| Crystal | Symmetry | Case | Functional | Cubic anharmonic force as a percentage of the harmonic force at classical thermal displacements | Percent 4-phonon contribution to τ⁻¹ of heat-carrying phonons | Percentage of lattice thermal conductivity from wave-like tunnelling |
|---|---|---|---|---|---|---|
| tristrontium diphosphide | Ia3̄ | at 600 K | r²SCAN+rVV10 | 27 | 6 | 19 |
| Pr₂ThS₅ | Pnma | at 600 K | r2SCAN | 23 | 7 | 23 |
| ZnNi₂F₆ | P4₂/mnm | at 600 K | r²SCAN+U | 29 | 16 | 15 |
| AgGaGeO₄ | I4̄ | at 300 K | r2SCAN | 17 | 18 | 8 |
| HgCd₃S₄ | P4̄3m | at 300 K | r²SCAN+rVV10 | 24 | 42 | 6 |
| SrPbGeO4 | P212121 | at 600 K | r2SCAN | 24 | 19 | 43 |
| Ba₃SrTe₄ | Cmmm | at 300 K | r²SCAN+rVV10 | 20 | 15 | 3 |
| IrIn₃ | Pnma | at 300 K | r2SCAN | 20 | 7 | 10 |
| Cu3Au-type NbIr₃ | - | at 600 K | r2SCAN | 18 | 32 | 1 |
| FeAsTe | P2₁/c | at 600 K | r2SCAN | 16 | 4 | 2 |
| BaHf(BO3)2 | R-3c | at 300 K | r2SCAN | 13 | 30 | 18 |
| Ag₂MnSnSe₄ | Pmn2₁ | at 300 K | r²SCAN+rVV10 | 24 | 33 | 27 |
| CuMgRhO₄ | Imma | at 600 K | r2SCAN | 23 | 7 | 6 |
| TlYTe₂ | R3̄m | at 300 K | r²SCAN+rVV10 | 22 | 17 | 6 |
| AsO2 | P-1 | at 600 K | r²SCAN+rVV10 | 18 | 22 | 13 |
| cobalt digermanide | Cmce | at 600 K | r2SCAN | 26 | 9 | 13 |
| LiFeO2 | Pna21 | at 300 K | r²SCAN+U | 20 | 5 | 1 |
| αII-oxovanadium(V) phosphate | - | at 600 K | r²SCAN+rVV10 | 19 | 15 | 11 |
| sodium orthoplumbate | P1̄ | at 300 K | r2SCAN | 23 | 8 | 16 |
| SrSF | Cmce | at 300 K | r2SCAN | 22 | 7 | 7 |
| β-manganese(II) tetraborate | - | at 300 K | r²SCAN+U | 10 | 3 | 2 |
| yavapaiite-type BaGe(PO₄)₂ | - | at 300 K | r2SCAN | 13 | 17 | 7 |
| Cu₂HgSnTe₃Se | Cm | at 300 K | r²SCAN+rVV10 | 24 | 21 | 4 |
| o-holmium manganite | - | at 600 K | r²SCAN+U | 21 | 14 | 22 |
| Ba₂Mn₂Sb₂O | P6₃/mmc | at 300 K | r²SCAN+rVV10 | 20 | 9 | 2 |
| CuAl2Cr3Se8 | R3m | at 300 K | r2SCAN | 17 | 5 | 2 |
| Gd₂GeB₂O₈ | Pbcn | at 600 K | r2SCAN | 17 | 7 | 19 |
| CrV₃Se₆ | P1̄ | at 300 K | r2SCAN | 20 | 10 | 13 |
| Mn5Si3-type Zr5Si3 | P63/mcm | at 600 K | r2SCAN | 17 | 5 | 3 |
| α-VO(SO4) | P4/n | at 600 K | r²SCAN+U+rVV10 | 18 | 22 | 7 |
| LiCuO | I4/mmm | at 300 K | r2SCAN | 22 | 15 | 4 |
| Sc₂Se₂S | C2/m | at 600 K | r2SCAN | 25 | 8 | 13 |